transition-state theory on HSE06-D3(BJ)//r2SCAN+rVV10 run on amorphous HfO2 with 6.7 OH per nm², reaction [C7H8N]* + HfCl4 → Cl* + [C7H8N]HfCl3 at a full inhibitor layer of p-toluidine (bound by toluidine + OH* → C7H8N* + H2O; 4.2 per nm²), 1.19 nm² cell, gas at 10 Pa (remark: not checked against measurements; an unconfirmed saddle; one patch of a glass that a learned potential made; with estimated vibrations) finished: log10 of the net rate per site in s⁻¹ at 150 °C, for this reaction in the absence of competing ones = -10.4, log10 of the net rate per site in s⁻¹ at 250 °C, for this reaction in the absence of competing ones = -8.7, log10 of the net rate per site in s⁻¹ at 350 °C, for this reaction in the absence of competing ones = -7.5
transition-state theory on rev-vdW-DF2//r2SCAN+rVV10 run on clean ruthenium (0001) surface, reaction [C2H3O2]* + HfCp2Me2 → Me* + [C2H3O2]Hf(C5H5)2Me* (HfCp2Me2 = bis(cyclopentadienyl)dimethylhafnium) at a full inhibitor layer of acetic acid (bound by AcOH → C2H3O2* + ½ H2; 7.6 per nm²), less one molecule per cell,, 10 Pa gas pressure, 1.57 nm² cell (remark: not checked against measurements; a product has no bond to the surface, and might desorb; an unconfirmed saddle; with estimated vibrations) finished: log10 of the net rate per site in s⁻¹ at 150 °C, for this reaction in the absence of competing ones = -22.5, log10 of the net rate per site in s⁻¹ at 250 °C, for this reaction in the absence of competing ones = -18.9, log10 of the net rate per site in s⁻¹ at 350 °C, for this reaction in the absence of competing ones = -16.4
transition-state theory on HSE06-D3(BJ)//r2SCAN+rVV10 run on amorphous SiO2 surface bearing 4.1 OH groups per nm², reaction O-H* + Mo(MeCp)(CO)2(NO) → O-Mo(CO)2(NO)* + MeCpH (Mo(MeCp)(CO)2(NO) = dicarbonyl(methylcyclopentadienyl)(nitrosyl)molybdenum) at a full inhibitor layer of acetic acid (bound by AcOH + OH* → C2H3O2* + H2O; 3.4 per nm²), less one molecule per cell,, 10 Pa gas pressure, 1.45 nm² cell (remark: not checked against measurements; a higher saddle may lie on the way; an unconfirmed saddle; one patch of a glass that a learned potential made; the slab has a lower form; with estimated vibrations) finished: log10 of the net rate per site in s⁻¹ at 150 °C, for this reaction in the absence of competing ones = -12.5, log10 of the net rate per site in s⁻¹ at 250 °C, for this reaction in the absence of competing ones = -10.4, log10 of the net rate per site in s⁻¹ at 350 °C, for this reaction in the absence of competing ones = -8.9
transition-state theory on r2SCAN+rVV10 run on clean tungsten (110) surface, reaction SiH2I2 → SiH2I* + I* at a full inhibitor layer of butanethiol (bound by BuSH → C4H9S* + ½ H2; 6.1 per nm²), less one molecule per cell,, 10 Pa gas pressure, 1.48 nm² cell (remark: not checked against measurements; a product has no bond to the surface, and might desorb; from a constrained structure, not a true saddle; other bonds change too; the inhibitors move aside, over an unknown barrier; the reference layer relaxed to a lower form; the top may be a constrained point on the way into the layer; with estimated vibrations) finished: log10 of the net rate per site in s⁻¹ at 250 °C, for this reaction in the absence of competing ones = -2.0, log10 of the net rate per site in s⁻¹ at 400 °C, for this reaction in the absence of competing ones = -1.7, log10 of the net rate per site in s⁻¹ at 550 °C, for this reaction in the absence of competing ones = -1.5
transition-state theory on r2SCAN+rVV10 run on clean copper (111) surface, reaction Ta(NtBu)(NMe2)3 → C10H26N4Ta* + H* (by C-H scission; Ta(NtBu)(NMe2)3 = (tert-butylimido)tris(dimethylamido)tantalum) at a full inhibitor layer of aniline (bound by aniline → C6H6N* + ½ H2; 5.4 per nm²), less one molecule per cell,, 10 Pa gas pressure, 1.48 nm² cell (remark: not checked against measurements; a product has no bond to the surface, and might desorb; assumes that the H is carried off; with estimated vibrations) finished: log10 of the net rate per site in s⁻¹ at 150 °C, for this reaction in the absence of competing ones = -17.6, log10 of the net rate per site in s⁻¹ at 250 °C, for this reaction in the absence of competing ones = -15.2, log10 of the net rate per site in s⁻¹ at 350 °C, for this reaction in the absence of competing ones = -13.5
transition-state theory on rev-vdW-DF2//r2SCAN+rVV10 run on pristine TiN(100), reaction Mo(CO)6 → Mo(CO)5* + CO* at a full inhibitor layer of butanoic acid (bound by nPrCOOH → C4H7O2* + ½ H2; 5.6 per nm²), 10 Pa gas pressure, 1.78 nm² cell (remark: not checked against measurements; from a constrained structure, not a true saddle; its electronic state is in doubt; the final products' energy is unknown; with estimated vibrations) finished: log10 of the net rate per site in s⁻¹ at 150 °C, for this reaction in the absence of competing ones = -59.5, log10 of the net rate per site in s⁻¹ at 250 °C, for this reaction in the absence of competing ones = -48.5, log10 of the net rate per site in s⁻¹ at 350 °C, for this reaction in the absence of competing ones = -41.0